Simulation summary

formula	symmetry	case	functional	remark	result
orthorhombic Ti5Pd	Cmmm, #65	-	r²SCAN	-	lowest optical phonon at the zone centre (negative if imaginary) 67.74 cm⁻¹
orthorhombic K2PbBiSb	Ima2, #46	-	SCAN	doubtful: it includes the strain energy of another functional's geometry	formation energy -0.30 eV/atom
Sn2HfF8	C2/m	-	rVV10	-	volume 17.1 Å³/atom
tetragonal Cu4HfTe4	I-42m, #121	-	GGA-PBEsol	-	formation energy -0.26 eV/atom
tetragonal AgBiF4	P4/mmm, #123	-	HSE06	-	computed band gap 3.76 eV
hexagonal Sc3ZnO	P6_3/m, #176	-	MACE-MPA-0 (machine-learned potential)	without LO-TO splitting	highest zone-center phonon frequency 572 cm-1
rhombohedral MgZn4Se3Te2	R3m, #160	-2% biaxial strain in the (0001) plane	GGA-PBEsol	-	volume 24.7 Å³/atom
tetragonal LaY3O4Br2I2	I4mm, #107	-	SevenNet-l3i5+D3(BJ) (machine-learned potential)	-	volume 22.7 Å³/atom
monoclinic Li2CrOF5	Cm, #8	-	GGA-PBEsol	-	volume 11.3 Å³/atom
InPdAu6	I4/mmm	-	WC	-	density of states within about 0.2 eV of the Fermi level 0.308 states/eV per atom
cubic Li2RhIn	F-43m, #216	on the lattice of Li2AgIn	r2SCAN+rVV10	-	density of states within about 0.2 eV of the Fermi level 0.380 states/eV per atom; mean Fermi velocity 7.206 10⁵ m/s
orthorhombic RbNa2H3	Immm, #71	-0.75% uniaxial strain along [001]	r²SCAN	without LO-TO splitting	highest zone-center phonon frequency 929 cm-1